Simulation summary

| formula | space group | method | remark | energy of mixing from Li3ScBi2 and Ag3ScBi2 in the P-3m1 structure [meV/atom] |
|---|---|---|---|---|
| LiAg2ScBi2 | C2/m, monoclinic | GGA-PBEsol | doubtful: the cell and its end members may not have kept one structure | -20.68 |